DFT results

When GaAs (F-43m) with Hg on 6.25% of the Ga sites (1.4×10²¹ cm⁻³) (periodic array of neutral dopants, at the undoped r2SCAN lattice, no spin-orbit coupling) is calculated with LAK on r²SCAN geometries (remark: not checked against measurements), the unfolded spectral weight at the Fermi level is 66 %, the site-projected band weight on Hg (Fermi surface) is 9.2 % and the band weight on replaced host atom (undoped, at FS) is 1.8 %.
When dissociative electron capture by TeCl(NiPr2) in the gas phase giving TeCl + NiPr2⁻ is calculated with ωB97M-V//ωB97X-D3(BJ) (remark: not checked against measurements), the thermochemical threshold at 0 K is 1.22 eV.